Compound & Symmetry & Theory & Result \\
\hline
tetragonal BeAg2SiO4 & I-4 & r2SCAN & magnetic moment 0.0 Bohr magnetons per atom \\
RbFeO2 & Pna21 & r2SCAN+U & crystal density 4.20 g/cc \\